| formula | space group | case | functional | optical absorption threshold at 10 per micron [eV] | reflectivity R(λ = 589 nm) [%] | optical constant n at 589 nm | imaginary part of the refractive index at 589 nm | optical constant n at 193 nm | imaginary part of the refractive index at 193 nm | lab value |
|---|---|---|---|---|---|---|---|---|---|---|
| S1 Se1 Si1 | P21/c | +2% strain along the [001] axis, no transverse cell relaxation | HSE06+D3 | 4.341 | 14.57 | 2.235 | 0.000 | 2.864 | 1.092 | - |
| F1 N1 S1 | P-421c | under 2 GPa pressure | r2SCAN+D3(BJ) | 4.546 | 11.44 | 2.022 | 0.000 | 2.201 | 0.719 | - |
| Ba2Lu2O5 | C2/m | - | RS-DDH | 6.208 | 9.439 | 1.887 | 0.000 | 2.425 | 0.230 | - |
| KAgPtF6 | P312 | +2% biaxial strain in the (0001) plane, other dimensions held | r2SCAN | 2.558 | 7.181 | 1.732 | 0.000 | 1.502 | 0.395 | - |
| La2PbI2 (lanthanum lead iodide) | R-3m | (001) plane strained biaxially by +1% | GW (G0W0 from r2SCAN) | 1.057 | 27.16 | 2.517 | 1.206 | 1.641 | 1.669 | - |
| Al1 O2 S1 Y1 | P4mm | (001) plane strained biaxially by -2.4% | PBE0 | 6.195 | 11.57 | 2.031 | 0.000 | 2.749 | 0.385 | - |
| MgZnGa4O8 | Amm2 | - | r2SCAN | 4.635 | 11.30 | 2.013 | 0.000 | 2.280 | 0.377 | Zn0.5Mg0.5Ga2O4 (alloy, spinel, Fd-3m): refractive index 2.013 (single crystal, at 300 nm, ellipsometry) |
| epsilon-MoO3 | - | (001) plane strained biaxially by -1.5% | r2SCAN | 3.349 | 20.78 | 2.675 | 0.000 | 1.646 | 1.376 | unstrained MoO3 (Pnma): refractive index 2.3 |